Calculated properties

| Compound | Space group | System | Functional | Remark | Result |
|---|---|---|---|---|---|
| TiIrCo4 | F-43m | substitutional rhodium impurity at the cobalt site, sublattice concentration 1/16 | AM05 | doubtful: it includes the strain energy of another functional's geometry | ΔE_sub 0.5 eV |
| HfTiN2Se | C2/m | - | DFT-PBEsol | - | V/N 14 Å³/atom |